Calculated properties

Calculations on an ordered monolayer of the alcohol C10H5F17O (R-OH → RO* + ½ H2, R = 1H,1H,2H,2H-perfluorodecyl) on unmodified tungsten (110) (2.83 molecules per nm², 1 per cell) with rev-vdW-DF2 (remark: this kind of calculation missed its lab check) yield a monolayer thickness (from the uncoated surface's top atom to the molecules', not counting H) of 11.8 Å.
With PBEsol on HSE06 geometries, we obtain for a substitutional Hf impurity at the Y site neighboring a substitutional Ca impurity at the Y site in cubic Y2O3 (charge -1, spin 1/2, on the Y site with 6 O at a mean 2.28 Å and the Y site with 6 O at a mean 2.28 Å, about C1 symmetry, nucleus: Y with 6 O at 2.24 to 2.38 Å, 3.8 Å from the atom with the most spin) (remark: hardly checked against measurements for such a metal; the orbital term is left out, and may be large; the isotropic part lacks core polarization) an isotropic ⁸⁹Y hyperfine coupling a of -30.1 MHz and an axial ⁸⁹Y hyperfine coupling b (A∥ = a + 2b) of -2.76 MHz.
Calculations on Si on a Hf site at the (100) twin boundary of monoclinic HfO2 (charge 0, one solute atom per 1.10 nm²) with HSE06 hybrid DFT (remark: not checked against measurements) yield a Rice-Wang change in the work of separation per solute atom (negative if embrittling) (solute at its most stable site on either fracture surface) of -1.49 eV.
Calculations on S at a substitutional site in diamond (C) (charge +1, spin 1/2, about C3v symmetry, nucleus: S with 4 C at 1.69 to 1.82 Å, part of the defect and with the most spin) with PBEsol on HSE06 geometries (remark: the isotropic part lacks core polarization) yield an isotropic ³³S hyperfine coupling a of 57.2 MHz and an axial ³³S hyperfine coupling b (A∥ = a + 2b) of 30.6 MHz.